dicobalt hexacarbonyl tert-butylacetylene adsorbed on Mo(110), with half a layer of O in threefold hollows (2×1), associative (non-dissociative) adsorption at 0.55 nm⁻²
functional: r²SCAN+rVV10
remark: at best metastable, as a reacted form is lower in r2SCAN+rVV10
shortest interfacial C-Mo bond, adsorbate C to substrate Mo: 2.07 Å
shortest interfacial O-Mo bond, adsorbate O to substrate Mo: 2.12 Å
largest change in carbon-oxygen bond length on adsorption: 0.199 Å
largest change in cobalt-carbon bond length on adsorption: 0.108 Å
largest C-C bond length change upon adsorption: -0.021 Å